baddeleyite (zirconia), defect pair of O-site C and Zr-site La, charge -1, on the O site with 4 Zr at 2.15 to 2.27 Å, atom: Zr with 6 O at 2.04 to 2.40 Å and 1 C at 2.10 Å, 2.1 Å from the defect by r2SCAN ΔSCF (remark: such values missed their lab check, which had only other elements) -> ΔEB(Zr 3d) relative to the perfect crystal -1.32 eV, initial-state Zr 3d binding-energy shift with respect to the pristine crystal -1.03 eV, ΔEB(Zr 3d) due to final-state effects (vs. the pristine host) -0.29 eV
hexagonal rhenium [P63/mmc], isolated 1.9 nm thick (10-11) slab, 18-atomic-layer slab, Re termination on both sides, each cut 0.35 Å above the adjacent layer, 300 K, current ∥ [11-2-3] by r2SCAN (remark: not checked against measurements) -> ballistic conductance normalised to width 15.7 G₀/nm, ballistic conductance per unit area 0.643 ×10¹⁵ S/m², per-area ballistic conductance ratio (G/A)/(G/A)_bulk 0.461, CRTA conductivity divided by the bulk value at identical τ 0.213